- layer-ordered wurtzite AlN with dopants filling adjoining basal planes in succession (Mg on 12.5% and Hf on 12.5% of all cation sites), stress-free, Al36Mg6Hf6N48 cell: r2SCAN+rVV10 (remark: the same calculation in HSE06 missed its lab check) computed band gap (counting any defect levels) 2.61 eV
- zinc blende Al0.83Sc0.17N with O on 6.25% of the anion sites and compensating vacancies on 2.08% of the cation sites, stress-free, one quasi-random Al39Sc8N45O3 cell: r²SCAN (remark: the same calculation in HSE06 missed its lab check) computed band gap (counting any defect levels) 2.74 eV
- nitrogen-doped polar orthorhombic ZrO₂ (space group Pca2_1), N on 3.12% of anion sites, compensating V_O on 1.56% of O sites, (001) film at -2% biaxial strain, Zr32O61N2 cell: GGA-PBEsol (remark: not checked against measurements) computed band gap (counting any defect levels) 3.32 eV
- Pca2₁ Hf₀.₅Zr₀.₅O₂ with 6.25% Ga on cation sites, compensated by vacancies on 1.56% of O sites, (111) film at -1% biaxial strain, one quasi-random Hf15Zr15Ga2O63 cell, lowest unconstrained path found for polarization reversal in 32 formula units: HSE06 on r2SCAN+rVV10 geometries computed band gap (at the transition state) 5.13 eV
- planar-constrained hexagonal h-AlN with 4.17% of the cations replaced by Er, stress-free, one quasi-random Al46Er2N48 cell: HSE06 on r2SCAN+rVV10 geometries (remark: this method missed its lab check; 4f levels left out) computed band gap (counting any defect levels) 4.44 eV
- 180° wall between polar domains on the (112̄0) plane of wurtzite AlN, the armchair inversion boundary, at +5% biaxial strain across the polar axis: r2SCAN+rVV10 (remark: not checked against measurements; small changes of the gap are unreliable) computed band gap (of a single domain, on the supercell's k-mesh) 3.86 eV, computed band gap (with the walls, on the supercell's k-mesh) 3.77 eV, ΔEv (relative to single domain) 0.07 eV, conduction band edge energy referenced to the single-domain conduction band edge -0.03 eV
- zinc blende Ga₀.₇₅Sc₀.₂₅N doped with 25% Al on the cation sites, stress-free, one quasi-random Ga24Sc12Al12N48 cell: HSE06 on r2SCAN+rVV10 geometries (remark: this method missed its lab check) computed band gap (counting any defect levels) 4.01 eV
- antipolar Pbca-ZrO₂ with 6.25% of the host cations replaced by yttrium and 1.56% of the oxygen sites left vacant to compensate, stress-free, one quasi-random Zr30Y2O63 cell: r²SCAN (remark: not checked against measurements) computed band gap (counting any defect levels) 3.90 eV
- antipolar Pbca-ZrO₂ with 6.25% of the host cations replaced by aluminum and 1.56% of the oxygen sites left vacant to compensate, clamped to the polar phase's (001) plane at -3% biaxial strain, in its own lowest orientation, one quasi-random Zr30Al2O63 cell: LDA (remark: not checked against measurements) computed band gap (counting any defect levels) 3.49 eV
- Sc-doped rutile TiO₂ with 2 Sc replacing Ti and 1 O vacancy per 8 formula units, lowest arrangement found, (101) film clamped to the lattice of SnO2, space group P1: DD-PBE0 on r2SCAN+rVV10 geometries (remark: not checked against measurements) computed band gap 3.92 eV
- TiO₂ (anatase, 8 f.u. cell, 1 Si in place of Ti), (101) film at 0% biaxial strain, space group P-42m: GGA-PBEsol (remark: not checked against measurements) computed band gap 1.81 eV
- polar orthorhombic (Pca21) HfO2, clamped to the polar phase's (001) plane at +3% biaxial strain, in its own lowest orientation: HSE06 on r2SCAN+rVV10 geometries (remark: not checked against measurements) computed band gap 6.06 eV
- Pca2₁ ZrO₂ with 3.12% Sr on cation sites, compensated by vacancies on 1.56% of O sites, stress-free, one quasi-random Zr31SrO63 cell: r²SCAN (remark: not checked against measurements) computed band gap (counting any defect levels) 4.00 eV
- tetragonal (P42/nmc) Hf₀.₅Zr₀.₅O₂:Sc with Sc at a cation-site fraction of 6.25% and compensating V_O at an O-site fraction of 1.56%, stress-free, one quasi-random Hf15Zr15Sc2O63 cell: LDA (remark: not checked against measurements) computed band gap (counting any defect levels) 4.05 eV
- bulk wurtzite Ga0.67Sc0.33N, ordered alloy with zigzag chains of the rarer cation, stress-free: HSE06 on r2SCAN+rVV10 geometries (remark: not checked against measurements) computed band gap 4.32 eV
- polar orthorhombic (Pca21) HfO2 with Y on 3.12% of the cation sites and Nb on 3.12% of the cation sites, stress-free, one quasi-random Hf30YNbO64 cell, uniform polarization reversal through the tetragonal structure: HSE06 on r2SCAN+rVV10 geometries computed band gap (at the transition state) 4.92 eV
- polar orthorhombic (Pca21) ZrO₂ with La on 3.12% of the cation sites and Cl on 1.56% of the anion sites, stress-free, one quasi-random Zr31LaO63Cl cell: HSE06 (remark: not checked against measurements) computed band gap (counting any defect levels) 5.36 eV
- Mg/Zr co-doped zinc-blende GaN (4.17% Mg and 4.17% Zr, as fractions of cation sites), stress-free, one quasi-random Ga44Mg2Zr2N48 cell: HSE06 on r2SCAN+rVV10 geometries (remark: this method missed its lab check) computed band gap (counting any defect levels) 2.83 eV
- rutile TiO2 with 2 V for Ti and 2 N for O in 8 formula units, lowest arrangement found, stress-free, space group P1: DD-PBE0 on r2SCAN+rVV10 geometries (remark: not checked against measurements) computed band gap 2.38 eV
- cubic rocksalt (B1) AlN with boron and lutetium substituting 8.33% and 8.33% of the cations, respectively, stress-free, one quasi-random Al40B4Lu4N48 cell: HSE06 on r2SCAN+rVV10 geometries (remark: this method missed its lab check) computed band gap (counting any defect levels) 4.57 eV
- Pca2₁ ZrO₂ with Ce on 12.5% of cation sites, the dopants filling neighbouring cation planes one after another along a, stress-free, Zr28Ce4O64 cell, uniform polarization reversal with oxygen crossing the cation planes, through Pbcm: HSE06 on r2SCAN+rVV10 geometries computed band gap (at the transition state) 3.85 eV
- monoclinic HfO₂ (P21/c) alloyed with Si at 6.25% of the metal sites, clamped to the polar phase's (111) plane at -1% biaxial strain, in its own lowest orientation, one quasi-random Hf30Si2O64 cell: r²SCAN (remark: not checked against measurements; the monoclinic phase is strongly distorted) computed band gap (counting any defect levels) 4.94 eV
- tetragonal polymorph of ZrO₂ (P42/nmc) with 3.12% of its cation sites taken by Sr and 3.12% by W, stress-free, one quasi-random Zr30SrWO64 cell: r²SCAN (remark: not checked against measurements) computed band gap (counting any defect levels) 3.40 eV
- beryllium-doped wurtzite ZnO (16.7% of cation sites), stress-free, one quasi-random Zn40Be8O48 cell: LDA (remark: the same calculation in HSE06 missed its lab check) computed band gap (counting any defect levels) 1.37 eV